Simulation summary

Compound, Case, Functional, Remark, C_Q(¹⁷O) [MHz], Electric field gradient asymmetry parameter
a-InGaZnO4 (cooling rate 3 K/ps), "O atom (bonded to 2 Ga and 1 Zn; 2.99 Å from the defect) at interstitial H (charge -1; as a hydroxyl; nearest metals Ga at 2.4 Å, Zn at 2.5 Å, Ga at 2.5 Å, Zn at 2.7 Å and Zn at 2.8 Å)", r²SCAN, "such values missed their lab check; a learned potential made the glass; it may ionize in a larger cell; metals trap two of the electrons, and in HSE06 such forms are almost never as stable as charge +1; includes a lasting rearrangement of the glass", 5.38, 0.40